First-principles data

compound & symmetry & method & result \\
\hline
SrAlSiN3 & P21 & r²SCAN & hole effective mass along a direction 4° from [10−1] 0.48 m_0; hole effective mass along a direction 4° from [101] 1.5 m_0; effective mass of holes in the b direction 3.3 m_0 \\
tetragonal Cu2RuO5 & P4mm, no. 99 & r²SCAN+rVV10 & m_h (∥ ab) 0.35 m_0 \\
monoclinic Bi7Ta3O18 & C2/m, no. 12 & r²SCAN & m_h* along c 1.7 m_0; effective mass of holes in the b direction 6.7 m_0; hole effective mass perpendicular to the bc plane 17 m_0 \\
Ag2Mo2O7 & P-1 & r²SCAN & hole effective mass at 36 degrees from the crystallographic a direction 2.0 m_0; effective mass of holes at 35° to the ab-plane normal 4.1 m_0; effective mass of holes at 18° to the b-axis 7.4 m_0 \\
orthorhombic LiCdPO4 & Pnma, no. 62 & r²SCAN & effective mass of holes in the b direction 2.6 m_0; a-axis hole mass m_h,a 3.1 m_0; m_h* along c 4.0 m_0 \\
trigonal RbIrIO6 & P312, no. 149 & r²SCAN & m_h (∥ ab) 2.6 m_0; m_h* along c 16 m_0 \\
trigonal CsAgGa2Cl8 & P-3, no. 147 & r²SCAN+rVV10 & m_h (∥ ab) 7.8 m_0; m_h* along c 12 m_0 \\
Nd(HCO2)3 & R3m & r²SCAN & m_h* along c 0.78 m_0 \\